Computed values

SevenNet-0+D3(BJ) (machine-learned potential) run on ordered Ba₀.₅Sr₀.₅ZrO₃ (Amm2), -1% biaxial strain in the (100) plane finished: E_strained − E_unstrained = 3.181 meV/atom, mean in-plane stress (negative in compression) = -3.521 GPa
DFT-HSE06 run on Rb2BaSn2Se4 (C2/m) (remark: doubtful) finished: orientationally averaged effective hole mass (harmonic average) = 0.600 m₀
HSE06+D3 run on ordered Sn₀.₅Ge₀.₅S₀.₅Se₁.₅ (P3m1), +1.6% biaxial strain in the (0001) plane finished: lattice constant a = 3.713 Å, c lattice constant = 24.66 Å, calculated density = 5.191 g/cm³, mean NN distance = 2.598 Å, shortest S nearest-neighbour distance = 2.503 Å, longest S bond length in the first coordination shell = 2.581 Å
MN15-L run on CrPt₂In (P4/mmm), +2.4% biaxial strain in the (001) plane finished: highest spin moment of any atom = 4.027 μ_B
DFT-r2SCAN run on ordered Li₀.₅Na₀.₅BiTe₂ (Imma), Imma order with 46% unlike pairs finished: energy difference ΔE with respect to the P2/m ordered configuration = 0.377 meV/atom
DFT (LDA) run on ordered Ba₀.₅Sr₀.₅AuSF (P4mm) finished: orientationally averaged effective hole mass (harmonic average) = 0.536 m₀
SCC-DFTB+LJ (tight binding) run on C₂₀H₈S₂ (P2₁/c), at 1.5 GPa finished: theoretical energy gap = 2.0 eV
r2SCAN+SOC run on 1T-Gd2CCl2 (P-3m1) (remark: doubtful) finished: orientationally averaged effective hole mass (harmonic average) = 1.334 m₀
MACE-MPA-0 (machine-learned potential) run on Zr₂ZnN (Cmcm) finished: bulk modulus B = 138 GPa
DFT-HSE06 run on chalcopyrite copper thiogallate, +0.75% uniaxial strain along [100] finished: theoretical Eg (direct) = 2.188 eV, orientationally averaged effective hole mass (harmonic average) = 0.506 m₀, E_strained − E_unstrained = 0.168 meV/atom, axial stress under uniaxial loading (tensile positive) = 0.477 GPa; vs experimental value: unstrained CuGaS2 (chalcopyrite, I-42d): band gap 2.43 eV (300 K), hole mass 0.69 m_e
rev-vdW-DF2 run on NiS₂F₂ (C2/m) finished: volume = 15 Å³/atom
DFT-PBEsol run on Mn₂NiMg₃ (P4/mmm) finished: formation energy = 0.2 eV per atom
optB88-vdW run on Ni₃Te₄ (R-3m) finished: density of states within about 0.2 eV of the Fermi energy = 0.741 states/eV per atom
DFT-r2SCAN run on A15 vanadium-gallium (Pm-3n) finished: calculated density = 6.859 g/cm³, mean NN distance = 2.450 Å, lattice constant a = 4.759 Å, average V-site bond length (14 nearest neighbors) = 2.765 Å; vs experimental value: density 6.6 g/cm³ (A15 (Cr3Si type)), a = 4.816 Å (A15)
SG4 run on Rb₂SrSn₂Se₄ (C2/m), on the lattice of Rb2SrSn2S4 (remark: doubtful) finished: orientationally averaged effective hole mass (harmonic average) = 0.531 m₀
CHGNet 0.3.0 (machine-learned potential) run on BaFeCoP₂O₈ (R3) finished: arithmetic mean of the Voigt and Reuss shear moduli = 22.03 GPa, Hill-averaged Young's modulus = 57.97 GPa, C11 = 107.2 GPa, C12 = 55.32 GPa, C13 = 31.89 GPa, C33 = 56.31 GPa